First-principles data

Q: What does B3LYP-D4/C-PCM give for the third transition state in the aqueous cleavage of the Si-O bond of Si(OH)F2-OH by water (3 further explicit waters, in pure water, associative path; at this point: H transfer)?
A: The Si–O_LG distance (LG: leaving group) is 1.798 Å and the unsigned wavenumber of the imaginary mode is 506 cm-1.

Task: estimate the optB88-vdW on rev-vdW-DF2 geometries result for an ordered monolayer of the alcohol C12H26O (R-OH → RO* + H*, R = dodecyl, H* on a surface anion) on bare monoclinic ZrO$_2$(001) substrate (areal density 2.48 nm⁻², 2-molecule supercell) (remark: this kind of calculation missed its lab check; such changes were mostly too negative; the surface may rebuild to a lower form; includes a rearrangement of the surface).
Answer: change in work function after coating, taken as the vacuum-level step with band bending neglected -0.84 eV

Q: What does DFT-r2SCAN give for V on B's site at the perfect screw dislocation in BN (F-43m) (Burgers vector 1/2⟨110⟩, line along ⟨110⟩, lowest core structure found, one defect per 10.2 Å of line)?
A: The distance between V and its closest neighboring atom at the core, charge 0 is 1.81 Å, the Loewdin partial charge of the vanadium atom at the dislocation core, for overall defect charge 0 is 1.16 e, the m$_{Hirshfeld}$(V) at the dislocation core, q = 0 is 1.63 μ_B, the distance from the dislocation core center to the most stable site, q = 0 is 2.4 Å and the percentage excess in Voronoi volume, in the pristine core, at its preferred site in charge state 0 is 4.6 %.

Q: What does HSE06-D3(BJ) on r2SCAN+rVV10 geometries give for one O atom on suspended monolayer hexagonal BN with a tetravacancy of one N and its three bonded neighbours (deepest site) (remark: bonds of the sheet break open)?
A: The total magnetization is 2 μ_B, the m$_{opp}$,max within the PAW sphere is 0.40 μ_B, the largest absolute atomic moment inside the PAW augmentation sphere is 0.48 μ_B and the computed occupied–unoccupied gap at the Brillouin-zone centre (68-atom periodic sheet) is 0.82 eV.

Q: What does DFT-r2SCAN give for an In atom (neighbours O at 2.06, 2.10, 2.11, 2.15 and 2.22 Å; nearest metal In at 3.14 Å; 2.58 Å from the defect) at interstitial H (charge +1; as a hydroxyl; nearest metals In at 2.6 Å, In at 2.6 Å, In at 2.6 Å, In at 2.8 Å and In at 3.4 Å) in amorphous In-Zn-O with In:Zn = 5:1 (remark: such values missed their lab check, which had only other elements; a learned potential made the glass)?
A: The ¹¹⁵In quadrupole coupling C_Q (eQV_zz/h) is 285 MHz and the quadrupolar asymmetry is 0.27.

Q: What does transition-state theory on PBEsol give for a single Au adatom on Ti(0001) under 1.5% of biaxial tension (remark: not checked against measurements)?
A: The surface-diffusion hop rate per path, lowest-barrier direction, 25 °C is 2.2e+10 s⁻¹ and the surface-diffusion hop rate per path, lowest-barrier direction, 100 °C is 5.1e+10 s⁻¹.

Task: estimate the r2SCAN+rVV10 result for a bilayer of GaSe-type GaInTe2 (Te-Ga-In-Te from the bottom) sliding from AbbA BaaB to AbbA CbbC stacking (sites labeled bottom to top, uppercase for anions and lowercase for cations).
Answer: in-plane lattice parameter a constrained to the monolayer value 4.176 Å

Task: estimate the HSEsol result for the (Ca$_{\mathrm{La}}$–F$_{\mathrm{O}}$) defect complex in rhombohedral perovskite lanthanum aluminium oxide (global-minimum configuration found for each charge state) (remark: rough, as the host's stress is far from linear; the supercell may bias an open shell's anisotropy; depends on the cell's size; not checked against measurements).
Answer: algebraically smallest eigenvalue of P$_{ij}$, the elastic dipole tensor, in the +1 charge state with E$_F$ at the valence-band edge (positive if the crystal expands) -14.3 eV, elastic dipole tensor, middle principal component, q = +1, E$_F$ at VBM, positive if the defect expands the lattice -4.2 eV and elastic dipole tensor, max. principal value (q = +1, E$_F$ at VBM, > 0 for expansion) 15.3 eV

Task: estimate the binary-encounter-Bethe (BEB) theory on Hartree-Fock orbitals with an ωB97M-V threshold result for gaseous MoF3 (name: molybdenum trifluoride) (remark: not checked against measurements).
Answer: electron-impact total ionization cross section (TICS) at 10 eV 0.00389 Å², electron-impact total ionization cross section (TICS) at 12 eV 0.165 Å², electron-impact total ionization cross section (TICS) at 15 eV 0.496 Å² and electron-impact total ionization cross section (TICS) at 20 eV 1.29 Å²

Q: What does LAK on r2SCAN geometries give for the O atom (of those within 4 Å) whose 1s level changes most at an O vacancy (charge 0) in amorphous InGaZnO4 of low density (5.24 g/cm³) (remark: such values missed their lab check; a learned potential made the glass; some sites aren't minima in HSE06; some sites include a lasting rearrangement of the glass)?
A: The average of abs(C_Q) for oxygen-17 over the 8 sites where it is bound to 1 In, 1 Ga and 1 Zn is 4.21 MHz.

Task: estimate the DFT-r2SCAN result for an O atom (bonded to 2 Ga and 1 Zn; to 3 Ga and 1 Zn without the defect; 3.21 Å from the defect) at interstitial H (charge -1; as H on metal; nearest metals Zn at 1.7 Å, Ga at 1.7 Å, Ga at 2.6 Å, Ga at 2.6 Å and Ga at 3.3 Å) in amorphous Ga-Zn oxide (Ga:Zn = 5:1) (remark: not checked against measurements; a learned potential made the glass; usually not the lowest form at this charge; without the cell's charged background, about 0.2 eV higher per unit of positive charge; with the core hole its sign may differ).
Answer: initial-state O 1s core-level shift (CLS) from the mean O binding energy in the defect-free film 0.15 eV and initial-state O 1s core-level binding energy shift relative to the same atom in the defect-free structure -0.02 eV

Task: estimate the DFT-HSE06 result for the Zn$_{\mathrm{i}}$ defect in zinc-blende Si$_{0.5}$Ge$_{0.5}$ (an ordered alloy, charge +1, spin 1/2, about Td symmetry, nucleus: Ge with 4 Si at 2.40 to 2.41 Å, 4.9 Å from the atom with the most spin, mean of 4 alike) (remark: the isotropic part lacks core polarization).
Answer: ⁷³Ge Fermi contact hyperfine interaction -29.3 MHz and ⁷³Ge dipolar hyperfine constant T (A∥ = a$_{iso}$ + 2T) -2.03 MHz